First-principles data

[transition-state theory on r2SCAN+rVV10] bare Ru(0001) slab, bis(ethylcyclopentadienyl)ruthenium adsorbed on a full inhibitor layer of pivalic acid (bound by tBuCOOH → C5H9O2* + ½ H2; 3.8 per nm²), less one molecule per cell,, supercell area 1.57 nm², p_gas = 10 Pa (remark: not checked against measurements; the inhibitors move aside, over an unknown barrier; with estimated vibrations): common logarithm of the fraction of sites occupied by the intact molecule at equilibrium at 250 °C, disregarding reactions = -8.9
[transition-state theory on rev-vdW-DF2//r2SCAN+rVV10] bare Pt(111), HfCl4 adsorbed on a full inhibitor layer of bis(dimethylamino)dimethylsilane (bound by SiMe2(NMe2)2 → SiC6H17N2* + ½ H2; 1.2 per nm²), 1.67 nm² cell, gas at 10 Pa (remark: not checked against measurements; with estimated vibrations): common logarithm of the fraction of sites occupied by the intact molecule at equilibrium at 250 °C, disregarding reactions = 0.0
[transition-state theory on rev-vdW-DF2//r2SCAN+rVV10] TiN(100) (clean surface), tricarbonyl(trimethylenemethane)ruthenium adsorbed on a full inhibitor layer of CF3COOH (bound by CF3COOH → C2O2F3* + ½ H2; 5.6 per nm²), supercell area 1.78 nm², p_gas = 10 Pa (remark: not checked against measurements; its electronic state is in doubt; with estimated vibrations): common logarithm of the fraction of sites occupied by the intact molecule at equilibrium at 250 °C, disregarding reactions = -12.5
[transition-state theory on HSE06-D3(BJ)//r2SCAN+rVV10] OH-terminated amorphous SiO2 (4.1 OH nm⁻²), bis(ethylbenzene)molybdenum adsorbed on a full inhibitor layer of bis(dimethylamino)dimethylsilane (bound by SiMe2(NMe2)2 + H* → SiC4H12N* + C2H7N; 2.1 per nm²), less one molecule per cell,, supercell area 1.45 nm², p_gas = 10 Pa (remark: not checked against measurements; one patch of a glass that a learned potential made; the reference layer relaxed to a lower form; the slab has a lower form; with estimated vibrations): common logarithm of the fraction of sites occupied by the intact molecule at equilibrium at 250 °C, disregarding reactions = -5.5
[transition-state theory on rev-vdW-DF2//r2SCAN+rVV10] bare Mo(110), (diisopropylamino)silane adsorbed on a full inhibitor layer of aniline (bound by aniline → C6H6N* + ½ H2; 2.6 per nm²), less one molecule per cell,, 1.54 nm² cell, gas at 10 Pa (remark: not checked against measurements; with estimated vibrations): common logarithm of the fraction of sites occupied by the intact molecule at equilibrium at 250 °C, disregarding reactions = 0.0
[transition-state theory on rev-vdW-DF2//r2SCAN+rVV10] amorphous Al2O3 with 7.2 OH per nm², PH3 adsorbed, 1.11 nm² cell, gas at 10 Pa (remark: not checked against measurements; includes a surface proton's move; one patch of a glass that a learned potential made; the slab has a lower form): common logarithm of the fraction of sites occupied by the intact molecule at equilibrium at 250 °C, disregarding reactions = -7.2
[transition-state theory on r2SCAN+rVV10] bare W(110), HfCl4 adsorbed on a full inhibitor layer of butylamine (bound by BuNH2 → C4H10N* + ½ H2; 6.1 per nm²), less one molecule per cell,, 1.48 nm² cell, gas at 10 Pa (remark: not checked against measurements; with estimated vibrations): common logarithm of the fraction of sites occupied by the intact molecule at equilibrium at 250 °C, disregarding reactions = -9.3
[transition-state theory on rev-vdW-DF2//r2SCAN+rVV10] pristine Si0.5Ge0.5(100) with tilted dimers in a p(2×2) arrangement, AsH3 adsorbed, supercell area 1.22 nm², p_gas = 10 Pa (remark: not checked against measurements; one random arrangement of the alloy): common logarithm of the fraction of sites occupied by the intact molecule at equilibrium at 250 °C, disregarding reactions = -4.9
[transition-state theory on HSE06-D3(BJ)//r2SCAN+rVV10] model native oxide of Cu: Cu2O(100), bridging OH coverage 5.6 per nm², tetrakis(dimethylamido)molybdenum adsorbed, supercell area 1.43 nm², p_gas = 10 Pa (remark: not checked against measurements): common logarithm of the fraction of sites occupied by the intact molecule at equilibrium at 250 °C, disregarding reactions = -2.7
[transition-state theory on r2SCAN+rVV10] bare Cu(111) slab, Hf(NO3)4 adsorbed, supercell area 0.88 nm², p_gas = 10 Pa (remark: the adsorbed molecule has a nearly broken bond): common logarithm of the fraction of sites occupied by the intact molecule at equilibrium at 250 °C, disregarding reactions = -0.5
[transition-state theory on ωB97M-V//r2SCAN+rVV10] OH-terminated amorphous Ta2O5 (4.7 OH nm⁻²), butylphosphonic acid adsorbed, supercell area 1.27 nm², p_gas = 10 Pa (remark: not checked against measurements; one patch of a glass that a learned potential made; the slab has a lower form): common logarithm of the fraction of sites occupied by the intact molecule at equilibrium at 250 °C, disregarding reactions = 0.0
[transition-state theory on r2SCAN+rVV10] amorphous InGaZnO4 with 6.9 OH per nm², MoO2Cl2 adsorbed on a full inhibitor layer of (dimethylamino)trimethylsilane (bound by SiMe3(NMe2) + H* → SiC3H9* + C2H7N; 3.4 per nm²), less one molecule per cell,, 1.16 nm² cell, gas at 10 Pa (remark: not checked against measurements; one patch of a glass that a learned potential made; the slab has a lower form; with estimated vibrations): common logarithm of the fraction of sites occupied by the intact molecule at equilibrium at 400 °C, disregarding reactions = -3.2
[transition-state theory on r2SCAN+rVV10] β-Si3N4(0001) with 6.0 OH and 6.0 NH per nm², carrying the product of O-H* + MoCl5 → O-MoCl4* + HCl, H2 adsorbed, supercell area 1.50 nm², p_gas = 10 Pa (remark: not checked against measurements; the precursor's own reaction is doubtful; the slab has a lower form): common logarithm of the fraction of sites occupied by the intact molecule at equilibrium at 250 °C, disregarding reactions = -7.0
[transition-state theory on rev-vdW-DF2//r2SCAN+rVV10] model native oxide of W: a-WO3, 4.1 OH nm⁻², tetrakis(dimethylamido)hafnium adsorbed on a full inhibitor layer of bis(dimethylamino)dimethylsilane (bound by SiMe2(NMe2)2 + 2 H* → SiC4H13N* + C2H7N; 2.0 per nm²), supercell area 1.46 nm², p_gas = 10 Pa (remark: not checked against measurements; one patch of a glass that a learned potential made; other bonds change too; with estimated vibrations): common logarithm of the fraction of sites occupied by the intact molecule at equilibrium at 250 °C, disregarding reactions = -9.8
[transition-state theory on optB88-vdW//r2SCAN+rVV10] (3 NH2 + 1 NH3) per 4 top Al atoms on AlN(0001), tricarbonyl(1,3-cyclohexadiene)ruthenium adsorbed, supercell area 1.00 nm², p_gas = 10 Pa (remark: not checked against measurements; the polar slab has an unscreened field): common logarithm of the fraction of sites occupied by the intact molecule at equilibrium at 250 °C, disregarding reactions = -7.7
[transition-state theory on r2SCAN+rVV10] Ru(0001) surface covered by disordered RuO2 with 3.8 OH/nm² (Ru native-oxide model), MoOF4 adsorbed, supercell area 1.57 nm², p_gas = 10 Pa (remark: not checked against measurements; a structure isn't fully relaxed; one patch of a glass that a learned potential made; the reference surface relaxed to a lower form): common logarithm of the fraction of sites occupied by the intact molecule at equilibrium at 250 °C, disregarding reactions = 0.0
[transition-state theory on optB88-vdW//r2SCAN+rVV10] OH-terminated amorphous HfO2 (6.7 OH nm⁻²), MoCl5 adsorbed on a full inhibitor layer of ethanol (bound by EtOH + OH* → C2H5O* + H2O; 5.9 per nm²), less one molecule per cell,, supercell area 1.19 nm², p_gas = 10 Pa (remark: not checked against measurements; its electronic state is in doubt; one patch of a glass that a learned potential made; the adsorbed precursor has a lower state, perhaps behind a barrier; with estimated vibrations): common logarithm of the fraction of sites occupied by the intact molecule at equilibrium at 400 °C, disregarding reactions = -6.7
[transition-state theory on rev-vdW-DF2//r2SCAN+rVV10] wurtzite CoO(0001) with 5.7 bridging OH per nm² (a model of native cobalt oxide), HfCl4 adsorbed on a full inhibitor layer of butanethiol (bound by BuSH + OH* → C4H9S* + H2O; 5.7 per nm²), supercell area 1.40 nm², p_gas = 10 Pa (remark: not checked against measurements; this method nearly closes the oxide's gap; with estimated vibrations): common logarithm of the fraction of sites occupied by the intact molecule at equilibrium at 250 °C, disregarding reactions = -10.8
[transition-state theory on r2SCAN+rVV10] hydroxylated monoclinic ZrO2(-111) facet bearing 4.5 bridging OH groups per square nanometer, tricarbonyl(trimethylenemethane)ruthenium adsorbed on a full inhibitor layer of butanal (bound by butanal + H* → C4H9O*; 3.0 per nm²), supercell area 1.33 nm², p_gas = 10 Pa (remark: not checked against measurements; with estimated vibrations): common logarithm of the fraction of sites occupied by the intact molecule at equilibrium at 250 °C, disregarding reactions = -8.8
[transition-state theory on r2SCAN+rVV10] bare C54-TiSi2(001) slab, tetrakis(dimethylamido)molybdenum adsorbed, supercell area 1.57 nm², p_gas = 10 Pa (remark: not checked against measurements; the slab has a lower form): common logarithm of the fraction of sites occupied by the intact molecule at equilibrium at 250 °C, disregarding reactions = 0.0
[transition-state theory on HSE06-D3(BJ)//r2SCAN+rVV10] a-Si2N2O surface with 1.7 NH2 nm⁻², 3.4 OH nm⁻² and 3.4 NH nm⁻², MoF6 adsorbed, supercell area 1.18 nm², p_gas = 10 Pa (remark: not checked against measurements; includes a surface proton's move; one patch of a glass that a learned potential made; the slab has a lower form): common logarithm of the fraction of sites occupied by the intact molecule at equilibrium at 250 °C, disregarding reactions = -3.6